First-principles data

Task: estimate the MACE-MPA-0 (machine-learned potential) result for Sr3TiO5 [I4/mcm].
Answer: elastic constant C44 36.05 GPa, Poisson's ratio (Hill average) 0.281, longitudinal speed of sound in a polycrystal 5.139 km/s, transverse speed of sound in a polycrystal 2.835 km/s and elastic Debye temperature 375.4 K